Calculated properties

Within LDA, Se in Pm-3m, no. 221 (remark: doubtful: it includes the strain energy of another functional's geometry) is found to have an energy relative to the P3121 structure of 60.49 meV/atom.